Relaxed structures from a DFT study of TiF adsorbed on Al-terminated γ-TiAl(110) precovered with 17.5 Al per nm²

They can include metastable forms and reference structures, such as a clean host or a free molecule. Learned potentials proposed many of the starting structures, and made any amorphous part.

A slab (Al72FTi37), relaxed in rev-vdW-DF2 with the first 48 atoms held:
110
Lattice="12.1905 0 0 -4.0635 11.2331 0 0 0 27.5" pbc="T T F"
Al 0 1.404 6
Al 4.064 1.404 6
Al 8.127 1.404 6
Al 0 4.212 6
Al 4.064 4.212 6
Al 8.127 4.212 6
Al 0 7.021 6
Al 4.064 7.021 6
Al 8.127 7.021 6
Al 0 9.829 6
Al 4.064 9.829 6
Al 8.127 9.829 6
Ti 2.032 0 7.404
Ti 6.095 0 7.404
Ti 10.159 0 7.404
Ti 2.032 2.808 7.404
Ti 6.095 2.808 7.404
Ti 10.159 2.808 7.404
Ti -2.032 5.617 7.404
Ti 2.032 5.617 7.404
Ti 6.095 5.617 7.404
Ti -2.032 8.425 7.404
Ti 2.032 8.425 7.404
Ti 6.095 8.425 7.404
Al 0 1.404 8.808
Al 4.064 1.404 8.808
Al 8.127 1.404 8.808
Al 0 4.212 8.808
Al 4.064 4.212 8.808
Al 8.127 4.212 8.808
Al 0 7.021 8.808
Al 4.064 7.021 8.808
Al 8.127 7.021 8.808
Al 0 9.829 8.808
Al 4.064 9.829 8.808
Al 8.127 9.829 8.808
Ti 2.032 0 10.212
Ti 6.095 0 10.212
Ti 10.159 0 10.212
Ti 2.032 2.808 10.212
Ti 6.095 2.808 10.212
Ti 10.159 2.808 10.212
Ti -2.032 5.617 10.212
Ti 2.032 5.617 10.212
Ti 6.095 5.617 10.212
Ti -2.032 8.425 10.212
Ti 2.032 8.425 10.212
Ti 6.095 8.425 10.212
Al -0.001 1.406 11.617
Al 4.062 1.409 11.616
Al 8.129 1.407 11.617
Al -0.001 4.211 11.627
Al 4.06 4.213 11.623
Al 8.131 4.211 11.622
Al 0.001 7.022 11.627
Al 4.059 7.022 11.623
Al 8.131 7.02 11.623
Al 0.001 9.827 11.617
Al 4.061 9.826 11.617
Al 8.128 9.824 11.616
Ti 2.032 0 12.982
Ti 6.09 0.01 12.996
Ti 2.03 2.809 13.024
Ti 6.096 2.814 13.028
Ti 10.16 2.804 13.028
Ti -2.028 5.616 13.024
Ti 2.028 5.616 13.024
Ti 6.095 5.616 12.989
Ti -2.03 8.424 13.024
Ti 2.031 8.429 13.028
Ti 6.094 8.418 13.029
Ti 6.101 11.223 12.995
Al 0.004 1.405 14.402
Al 4.05 1.394 14.397
Al 8.137 1.396 14.393
Al 0 4.212 14.428
Al 4.047 4.203 14.41
Al 8.145 4.205 14.407
Al 0 7.02 14.429
Al 4.046 7.027 14.407
Al 8.143 7.028 14.41
Al -0.005 9.828 14.401
Al 4.055 9.835 14.394
Al 8.14 9.838 14.397
Al 6.095 5.612 15.713
Al 2.032 -0.001 15.815
Al 10.171 0.054 15.821
Al 2.019 11.172 15.821
Al 6.092 2.722 15.87
Al 2.048 2.793 15.88
Al 10.147 2.832 15.885
Al 2.052 5.597 15.874
Al 10.138 5.632 15.873
Al -2.048 8.438 15.88
Al 2.043 8.396 15.885
Al 6.098 8.5 15.874
Al 4.048 1.328 17.303
Al 0.008 1.423 17.313
Al 8.138 1.361 17.3
Al 4.102 4.136 17.312
Al 0.002 4.218 17.32
Al 8.091 4.163 17.302
Al -0.003 7.012 17.32
Al 4.094 7.067 17.302
Al 8.094 7.093 17.311
Al -0.009 9.807 17.313
Al 4.053 9.869 17.301
Al 8.143 9.902 17.303
Ti 6.095 5.619 18.495
F 6.095 5.616 20.281

A slab (Al72FTi37), relaxed in rev-vdW-DF2 with the first 48 atoms held:
110
Lattice="12.1905 0 0 -4.0635 11.2331 0 0 0 27.5" pbc="T T F"
Al 0 1.404 6
Al 4.064 1.404 6
Al 8.127 1.404 6
Al 0 4.212 6
Al 4.064 4.212 6
Al 8.127 4.212 6
Al 0 7.021 6
Al 4.064 7.021 6
Al 8.127 7.021 6
Al 0 9.829 6
Al 4.064 9.829 6
Al 8.127 9.829 6
Ti 2.032 0 7.404
Ti 6.095 0 7.404
Ti 10.159 0 7.404
Ti 2.032 2.808 7.404
Ti 6.095 2.808 7.404
Ti 10.159 2.808 7.404
Ti -2.032 5.617 7.404
Ti 2.032 5.617 7.404
Ti 6.095 5.617 7.404
Ti -2.032 8.425 7.404
Ti 2.032 8.425 7.404
Ti 6.095 8.425 7.404
Al 0 1.404 8.808
Al 4.064 1.404 8.808
Al 8.127 1.404 8.808
Al 0 4.212 8.808
Al 4.064 4.212 8.808
Al 8.127 4.212 8.808
Al 0 7.021 8.808
Al 4.064 7.021 8.808
Al 8.127 7.021 8.808
Al 0 9.829 8.808
Al 4.064 9.829 8.808
Al 8.127 9.829 8.808
Ti 2.032 0 10.212
Ti 6.095 0 10.212
Ti 10.159 0 10.212
Ti 2.032 2.808 10.212
Ti 6.095 2.808 10.212
Ti 10.159 2.808 10.212
Ti -2.032 5.617 10.212
Ti 2.032 5.617 10.212
Ti 6.095 5.617 10.212
Ti -2.032 8.425 10.212
Ti 2.032 8.425 10.212
Ti 6.095 8.425 10.212
Al -0.003 1.401 11.617
Al 4.065 1.395 11.62
Al 8.128 1.405 11.614
Al -0.001 4.218 11.624
Al 4.062 4.207 11.616
Al 8.127 4.22 11.619
Al 0.004 7.02 11.63
Al 4.063 7.016 11.62
Al 8.123 7.02 11.626
Al 0.007 9.826 11.622
Al 4.065 9.833 11.618
Al 8.122 9.828 11.624
Ti 6.113 0.001 13.02
Ti 10.152 0.002 13.016
Ti 2.03 2.791 12.996
Ti 6.096 2.805 12.99
Ti 10.15 2.818 12.994
Ti 2.044 5.61 13.025
Ti 6.092 5.615 13.016
Ti -2.036 8.424 13.001
Ti 2.059 8.424 13.02
Ti 6.074 8.424 13.012
Ti -2.033 11.218 13.036
Ti 10.147 5.629 13.059
Al -0.026 1.421 14.394
Al 4.083 1.415 14.408
Al 8.135 1.411 14.415
Al -0.007 4.227 14.404
Al 4.068 4.21 14.392
Al 8.121 4.223 14.407
Al 0.024 7.022 14.39
Al 4.06 7.029 14.435
Al 8.097 7.027 14.403
Al 0.041 9.84 14.361
Al 4.068 9.838 14.419
Al 8.088 9.843 14.392
Al -2.012 8.543 15.694
Al 2.033 0.185 15.848
Al 6.09 2.805 15.816
Al 2.044 2.919 15.817
Al 10.148 2.873 15.816
Al 6.088 5.608 15.848
Al 6.091 8.45 15.846
Al 6.106 0.024 15.894
Al 10.169 0.031 15.871
Al 2.044 5.663 15.854
Al 2.024 8.474 15.894
Al -2.074 5.731 15.985
Al -0.029 1.447 17.306
Al 8.138 1.399 17.322
Al 4.082 1.499 17.297
Al 8.092 4.141 17.298
Al 0.009 4.183 17.295
Al 4.07 4.252 17.307
Al 0.076 6.971 17.252
Al 4.077 7.042 17.329
Al 4.077 9.836 17.323
Al 8.176 9.842 17.269
Al 7.932 6.967 17.371
Al -0.098 9.973 17.365
Ti -2.032 8.227 18.274
F -0.923 9.677 19.059
